| crystal | space group | system | functional | remark | rigid ΔW_sep per Zn atom (doped minus pure crystal) [eV] | critical cleavage stress σ_c for rigid separation, estimated at the PBEsol peak-stress opening [GPa] | relative change in maximum cleavage stress compared with the pristine crystal, estimated at the PBEsol peak-stress separation [%] |
|---|---|---|---|---|---|---|---|
| cobalt | P63/mmc | cleavage along a (0001) plane doped with Zn at Co sites, Zn areal density 4.78 nm⁻², i.e. 1 per 4 in-plane primitive cells, uncharged cell, interlayer spacing 1.98 Å at the cut | r²SCAN+rVV10 on rescaled PBEsol geometries | not checked against measurements | -0.65 | 33.2 | -10.0 |